According to r2SCAN, HfPdAgIn (F-43m) has a bulk resistivity at room temperature of 28 uOhm cm.

At the LDA level, InAl2P2Bi (P3m1) (remark: doubtful: it includes the strain energy of another functional's geometry) shows a formation energy of -0.1 eV per atom.